Simulation summary

[DD-PBE0 on HSE06 geometries] wurtzite AlN (space group P63mc), Ca on Al's site next to Zn on Al's site, charge 0, spin 1, about C1 symmetry, nucleus: Al with 4 N at 1.86 to 1.90 Å, 1.9 Å from the atom with the most spin, the higher in isotropic coupling's size of 2 such: ²⁷Al CQ = 6.08 MHz, net unpaired spin inside the atomic Voronoi polyhedron = -0.004 electrons
[harmonic transition-state theory on r2SCAN+rVV10//rev-vdW-DF2] the reaction Ru(EtCp)2* + O* → Ru(cyclo[C(CH2CH3)CCHCHCH])(EtCp)* + OH* on Ru(10-15) precovered with 5.9 O per nm², 1.69 nm² cell (remark: the same calculation in rev-vdW-DF2 missed its lab check on clean surfaces' barriers; the layer rearranges into a higher form than its reference, and a lower one may exist; an adsorbate's ring lies on the surface, and has nearly left its metal; an adsorbed state may be short-lived; the search may have missed a lower arrangement of the layer; may be too fast, as any rise to the separated fragments isn't counted): lg(kf/s⁻¹) at 200 °C, site-normalised, unit coverages = -2.4, lg(kf/s⁻¹) at 300 °C, site-normalised, unit coverages = 0.2, lg(kf/s⁻¹) at 400 °C, site-normalised, unit coverages = 2.0
[r²SCAN] amorphous In-Ga-Zn oxide (In:Ga:Zn = 3:1:2), Ga atom (bonded to 4 O; 3.42 Å from the defect) at interstitial H (charge +1; as a hydroxyl; nearest metals Zn at 2.4 Å, Zn at 2.5 Å, Zn at 2.7 Å, Zn at 2.8 Å and Ga at 3.1 Å) (remark: such values missed their lab check; a learned potential made the glass): ⁷¹Ga QCC (C_Q) = 8.3 MHz, EFG tensor asymmetry = 0.53
[r2SCAN with HSE06 band edges] fluorite CeO2, C_O center: 0–0 transition energy for hole capture starting from charge state +1 = 2.49 eV, reorganization energy for hole capture by the q = +1 defect = 0.46 eV, mean phonon energy ħω for hole capture at q = +1 = 70 meV, Huang–Rhys factor (lower bound) for hole capture in the +1 charge state = 6.6, classical activation barrier to radiationless hole capture at a centre of charge +1 = 2.21 eV, full width at half maximum of the emission band at room temperature for hole capture at charge +1 = 0.45 eV
[HSE06 ΔSCF on r2SCAN+rVV10 geometries] aminated m-HfO2(001) surface with bridging NH2 and bridging OH coverages of 3.8 and 3.8 nm⁻², respectively, C atom (in C5HF6O2; bonded to H and 2 C) of reacted hexafluoroacetylacetone (enol) (split into C5HF6O2 (on Hf) and H (on O)), surface coverage 0.95 nm⁻² (remark: not checked against measurements; the surface is metastable, as it has a lower form; other products may be lower): C 1s binding energy shift vs. C bound to H and 2 C in gaseous hexafluoroacetylacetone = -2.55 eV
[r2SCAN with HSE06 band edges] Zn3MgSe4 (space group No. 215), W_i center, ordered alloy, at the chemical-potential limit that minimizes the defect formation energy, μ_W = 0 eV referenced to the element (remark: a lower state may be missing; not checked against measurements): formation energy E_f of the defect with charge +2 for a Fermi level at the top of the valence band = 2.44 eV, formation energy E_f of the defect with charge +1 for a Fermi level at the top of the valence band = 4.05 eV, formation energy E_f of the defect with charge 0 for a Fermi level at the top of the valence band = 6.40 eV, formation energy E_f of the defect with charge -1 for a Fermi level at the top of the valence band = 8.90 eV, defect formation energy with EF halfway between the VBM and CBM = 5.08 eV
[HSE06 on r2SCAN geometries] amorphous mixed oxide of indium, gallium and zinc in the atomic proportions 3:2:1, In atom (bonded to 6 O; 3.53 Å from the defect) at an O vacancy with one H 2.8 Å away (charge -1; as H on metal; the missing O was bonded to 4 In; the metals nearest to the vacant site are In at 1.7 Å, In at 2.0 Å, In at 2.2 Å, In at 2.4 Å and Ga at 3.4 Å) (remark: such values missed their lab check, which had only other elements; a learned potential made the glass; it may ionize in a larger cell; metals trap two of the electrons, and in HSE06 such forms are almost never as stable as charge +1; the sign means little, as η is near 1): indium-115 quadrupolar coupling C_Q = 162 MHz
[harmonic transition-state theory on rev-vdW-DF2] dissociation of adsorbed CH3N(C)CHCH(O)N(CH3)CH3 into adsorbed CH3N(C)CHCH(O)N(CH2)CH3 and H on Co(0001) (remark: this method missed its lab check on barriers): 200 °C forward rate constant, log10(k/s⁻¹) = 4.2, 300 °C forward rate constant, log10(k/s⁻¹) = 5.8, 400 °C forward rate constant, log10(k/s⁻¹) = 6.9, base-10 logarithm of the per-site reverse rate constant in s⁻¹ at 300 °C and unit coverages = 4.7
[r2SCAN on r2SCAN+rVV10 geometries] α-cristobalite SiO2(101) slab with single (Q3) silanols at a coverage of 4.9 nm⁻², intact adsorbed Ta(NMe2)5, surface coverage 0.61 nm⁻² (remark: at best metastable, as a reacted form is lower): change in the vacuum energy level from the adsorbate-free to the adsorbate-covered surface = -0.39 eV
[r2SCAN on HSE06 geometries] quartz-type GeO2, (F_O–Y_Ge) defect complex, charge +1, spin 1/2, about C1 symmetry, nucleus: F with 1 Ge at 1.82 Å and 1 Y at 2.19 Å, part of the defect, 2.94 Å from the atom with the most spin (remark: in a test radical the isotropic part was over 25% off the all-electron value): ¹⁹F isotropic hfc constant = -5.93 MHz, axial component b of the fluorine-19 hyperfine interaction (A∥ = a_iso + 2b) = 1.93 MHz
[HSE06-D3(BJ)//r2SCAN+rVV10] bare rutile SnO2(110), reaction Sn(dmae)* + Hdmae(g) → Sn(dmae)2* + H* (on O) (dmae = 2-dimethylaminoethoxide) at a top Sn atom (originally bonded to 5 O), 1.29 nm² cell (remark: not checked against measurements; a state may be metastable; crowded by its periodic images; sensitive to the slab's thickness): ligand uptake energy (negative = exothermic) = -0.44 eV
[r²SCAN] C at the Σ19 (331)[1-10] symmetric tilt CSL boundary in fcc Cu, at interstitial sites, 3.59 atoms nm⁻² of solute: minimum C–Cu separation = 2.05 angstrom, minimum C-C internuclear distance = 2.53 angstrom, Q_Bader of solute C = -0.90 e, increase in normal expansion over the pure, solute-free grain boundary = 0.13 angstrom
[r²SCAN] Si diffusion along the coincidence interface of Cu(111) with bcc Ta(110), matched at 14:10 surface cells, rotated by 10.2°, Ta strained by 3.1% and -2.7% (remark: this method missed its lab check; an idealized interface): energy of substitutional Si above the most favourable Si configuration there = 0.00 eV, energy of substitutional Si paired with an Cu-site vacancy, relative to the lowest-energy Si state there = 0.34 eV, E(Si interstitial or interstitialcy) − E(most stable Si state there) = 1.60 eV
[r2SCAN+rVV10] Si(100)-(2×1)-H phase with all dimers doubly occupied as H–Si–Si–H, band of the Mo-O stretch of O bonded to Mo (one mode per cell) at the reacting site after the step Si-H* + MoOCl4 → Si-MoOCl3* + HCl, cell area 1.2 nm² (remark: the product may have lower forms): harm. freq. = 1014 1/cm, ν̃_harm with H replaced by ²H = 1014 1/cm
[HSE06] MgO (space group Fm-3m), Li on Mg's site next to N on O's site, charge +3, spin 1/2, about Cs symmetry, nucleus: O with 1 N at 1.36 Å and 4 Mg at 2.13 to 2.41 Å, 1.36 Å from the atom with the most spin, mean of 2 alike: site-projected net spin of p character (PAW sphere) = 0.121 electrons
[ωB97X-D3(BJ)] gas-phase protolysis RuCp2 + CH3CH2OH → Ru(CH3CH2O)Cp + CpH: newly formed Ru–O bond distance in product 1 = 1.85 angstrom, BO_Mayer(Ru–O) of the new bond in product 1 = 0.81, Ru Hirshfeld charge (first product) = 0.34 e, length of the new hydrogen–carbon bond in the second reaction product = 1.11 angstrom, H–C Mayer bond order in the second product (new bond) = 0.92
[RPBE on r2SCAN+rVV10 geometries] shorted capacitor of polar (Pca21) Hf0.5Zr0.5O2 (001) on Ti-ended TiN(111) and under Al(111), 8 cation planes thick, ordered alloy, rock-salt TiN and fcc Al strained to fit the film, abrupt single-domain model, polarization counted from cubic fluorite, polarized away from the top interface (remark: the same calculation in HSE06 missed its lab check; the top electrode is strained by up to 6.9%; an electrode reconstructed; the film became distorted at an interface): electron barrier Φe at the interface with negative bound polarization charge = 1.16 eV, electron SBH at the interface on the head side of the polarization vector = 0.31 eV, p-type SBH (polarization away from the interface) = 2.94 eV, p-type SBH (polarization into the interface) = 3.79 eV
[HSE06 on r2SCAN geometries] amorphous mixed oxide of indium, gallium and zinc in the atomic proportions 1:2:1, O atom (neighbours Ga at 1.88 Å (which has 4 O), In at 2.07 Å (4 O), Zn at 2.09 Å (4 O), Ga at 2.11 Å (5 O); 2.47 Å from the defect) at an O vacancy (charge +2; the missing O was bonded to 2 In, 1 Ga and 1 Zn; nearest metals Ga at 2.1 Å, In at 2.3 Å, Zn at 2.6 Å, In at 3.1 Å and Zn at 3.3 Å) (remark: such values missed their lab check; a learned potential made the glass): ¹⁷O QCC (C_Q) = 3.54 MHz, EFG tensor asymmetry = 0.49
[r2SCAN+rVV10//rev-vdW-DF2] surface reaction BHOC(CH3)(CHC(CH3)(O))_ads → acac_ads + BH_ads on Pt(111), acac: acetylacetonate (remark: the same calculation in rev-vdW-DF2 missed its lab check): activation energy from the adsorbed reactant = 1.05 eV
[ωB97M-V//ωB97X-D3(BJ)] gas-phase ligand exchange MoO2(acac)2 + Al(CH3)2Cl → MoO2(acac)Cl + Al(acac)(CH3)2, acac: acetylacetonate (remark: not checked against measurements): reaction enthalpy ΔHr (298 K) = -76.7 kJ/mol, ΔG of reaction at 100 °C and 1 bar = -78.9 kJ/mol, ΔG of reaction at 200 °C and 1 bar = -79.8 kJ/mol, ΔG of reaction at 300 °C and 1 bar = -80.8 kJ/mol, ΔG of reaction at 400 °C and 1 bar = -81.8 kJ/mol
[HSE06] ZnO, (Cu_Zn–Si_Zn) defect complex, charge +2, spin 1/2, about C1 symmetry, nucleus: Cu with 3 O at 1.88 to 1.89 Å, part of the defect and with the most spin (remark: transition-metal guests' couplings missed their lab check; much of the isotropic part may be the PAW potential's error; the orbital term is left out, and may be large): A_iso(⁶³Cu) = -261 MHz
[r²SCAN] amorphous In-Ga-Zn oxide (In:Ga:Zn = 10:1:1), O atom (bonded to 3 In and 1 Ga at 2.00 to 2.36 Å), defect-free, quenched sample 6 (remark: such values missed their lab check; a learned potential made the glass): ¹⁷O QCC (C_Q) = 1.65 MHz, EFG tensor asymmetry = 0.17
[r2SCAN+rVV10] amorphous ZrO2, reaction Zr-O + CH3OH → Zr-OCH3 + H-O of one molecule with one Zr-O bond, at one 2.13 Å bond picked as typical, with the attacked Zr bonded to 6 O, and the leaving O to 3 Zr at angles of 110° and 143° to the bond, before the molecule comes (remark: a learned potential made the glass): Bader charge on the attacked Zr atom = 2.65 e, net atomic charge of the leaving O from Bader analysis = -1.28 e
[HSE06] V_O with 2 added F near the a-ZrO2/a-SiO2 interface, at a depth of 0.3 Å in amorphous ZrO2 from interface 1 (remark: one site in one model; shallow levels aren't counted): stable charge q between the valence and conduction band edges of a-ZrO2 = 0.00 e